Simulation summary

- bcc Nb, tungsten on a lattice site (W_Nb): RPBE (remark: the same calculation in PBEsol missed its lab check) isotropic elastic dipole (positive for lattice expansion) -2.6 eV
- zinc-blende InP (F-43m), Re on In's site, in its lowest form at each charge: HSE06 hybrid DFT isotropic elastic dipole in charge state 0 (positive for lattice expansion) -6.4 eV
- cubic BAs, boron-site antimony (Sb_B), minimum-energy configuration at every charge state: r2SCAN meta-GGA (remark: not checked against measurements) triply degenerate eigenvalue of the elastic dipole tensor (q = +1, EF = Ev, > 0 for dilatation of the crystal) 22.8 eV